Computed values

Task: estimate the r²SCAN result for polar Pca2₁ ZrO<sub>2</sub> containing Sc on 6.25% of cation sites together with compensating O-site vacancies on 1.56% of O sites ((001)-oriented film at -3% epitaxial strain, biaxial, one Zr<sub>30</sub>Sc<sub>2</sub>O<sub>63</sub> special quasirandom structure, uniform switching through the t-phase) (remark: the same calculation in r2SCAN+rVV10 missed its lab check; real films switch at far lower fields).
Answer: E<sub>c</sub>,int from the path's maximum slope, forward direction 8.7 MV/cm and intrinsic coercive field from the maximum slope of the switching path, backward 8.2 MV/cm